When Zn substituting for Au in delta-AuSn [P63/mmc] (1 in 16) is calculated with hybrid DFT (HSE06), the substitution energy is 0.26 eV.